Computed values

| Compound | Symmetry | System | Method | Remark | Result | measured |
|---|---|---|---|---|---|---|
| GaZr2Hf2Si | C2 | - | r2SCAN meta-GGA | - | mean density of states in a window of roughly ±0.4 eV centred on EF 0.736 states/eV per atom; Voigt–Reuss–Hill shear modulus 81.85 GPa; Hill-averaged Young's modulus 202.2 GPa; Zr4GaSi–Hf4GaSi mixing energy (I422 endmembers as reference) 5.019 meV per atom; ν (Hill average) 0.235; aggregate compressional wave velocity VP 5.113 km/s | - |
| Sr2Ni3 | P-3m1 | (10-10) surface, 7.0 Å film | HSE03 | doubtful: it includes the strain energy of another functional's geometry | specific surface energy 0.72 J/m² | - |
| RhLaSi | P213 | Ga replacing Si, site fraction 1/8 | r²SCAN+SOC | doubtful: it includes the strain energy of another functional's geometry | substitution energy 0.85 eV | - |
| ordered Si0.5Ge0.5 | Pnnm | As replacing Ge, site fraction 1/16 | GFN1-xTB (tight binding) | - | computed largest energy gap near the Fermi level 0.326 eV; computed E_LUMO − E_HOMO 0.000 eV | Si0.5Ge0.5 (alloy, amorphous): optical gap 1.43 eV (film, hydrogenated a-Si,Ge:H, about 50 at.% Ge, magnetron sputtered, Tauc plot) |
| Al3NiTa2 | R-3m | Au replacing Ni, site fraction 1/4 | WC | - | mean density of states in a window of roughly ±0.4 eV centred on EF 0.486 states/eV per atom | - |
| Ga6CoBa | P4/mmm | Zn replacing Ga (next to 5 Ga), dopant: Zn, 16.7% | SOGGA | - | mean density of states in a window of roughly ±0.4 eV centred on EF 0.578 states/eV per atom | - |
| pyrochlore-type In2Si2O7 | - | Ga replacing Si, site fraction 1/8 | r²SCAN+D3(BJ)-ATM | - | computed largest energy gap near the Fermi level 2.474 eV; computed E_LUMO − E_HOMO 0.000 eV | - |
| SnIr6Ge2B6 | Fmmm | - | r2SCAN meta-GGA | - | V/N 12.2 Å^3/atom | - |
| InNiY | P31m | Ti replacing Y, site fraction 1/9 | r²SCAN+SOC | - | mean density of states in a window of roughly ±0.4 eV centred on EF 0.662 states/eV per atom | - |
| Ca3Ag2Al7 | R-3m | neutral Ca vacancy (20-fold site), 48-atom cell, from the pure elements | HSE06 hybrid DFT | doubtful: it includes the strain energy of another functional's geometry | formation energy E_f 2.88 eV | - |
| SnNi2Nb | - | (110) thin film, thickness ~11 Å, Ge replacing the outermost Sn atoms | DFT (PBEsol) | - | mean density of states in a window of roughly ±0.2 eV centred on EF 0.649 states/eV per atom | - |
| GaNa2KH6 | Fm-3m | - | r2SCAN meta-GGA | - | V/N 14.2 Å^3/atom | - |